Computed values

When RbI (Fm-3m) is measured, the formation enthalpy is -332 kJ/mol (298 K). Within r2SCAN+rVV10, rocksalt RbI is found to have a formation energy of -1.71 eV/atom.
Within r2SCAN, CsHfReN4 (R-3m) is found to have a formation energy of -0.80 eV/atom.
Cu2Ga2Te3S (C2) was studied in r2SCAN+rVV10, where its formation energy equals -0.39 eV/atom.
Within r2SCAN+rVV10, Cs1 H1 Hf20 Te8 (Pm, #6) is found to have a formation energy of -0.50 eV/atom.
HfTeSe (C2/m) was studied in r2SCAN+rVV10, where its formation energy equals -1.26 eV/atom.
C1 La3 Te1 (Pm3̄m, #221) was studied in r2SCAN+rVV10, where its formation energy equals -0.71 eV/atom.
ScGaS3 (C2/c) was studied in r2SCAN, where its formation energy equals -1.48 eV/atom.
Nb4 O10 Rb1 (P2₁/c, #14) was studied in r2SCAN, where its formation energy equals -2.81 eV/atom.
ordered Cd₀.₅Zn₀.₅In₂Se₂S₂ (F4̄3m, #216) was studied in r2SCAN+rVV10, where its formation energy equals -0.77 eV/atom.
Within r2SCAN, Ag1 C12 N24 Na23 (Cm, #8) is found to have a formation energy of -0.54 eV/atom.
Mo2 O8 Pt1 (P3̄, #147) was studied in HSE06, where its formation energy equals -1.45 eV/atom.
Cl5 Hf4 Rb1 (P2/c, #13) was studied in r2SCAN+rVV10, where its formation energy equals -1.64 eV/atom.
Within r2SCAN, B2 W3 (P4/mbm, #127) is found to have a formation energy of -0.28 eV/atom.
AlB2-type YB2 (P6/mmm) was studied in r2SCAN, where its formation energy equals -0.63 eV/atom.
Within r2SCAN, Al8 B14 Cd1 (P6̄m2, #187) is found to have a formation energy of -0.01 eV/atom.
Ag1 Cs2 Sb1 Te4 (Fddd, #70) was studied in r2SCAN+rVV10, where its formation energy equals -0.59 eV/atom.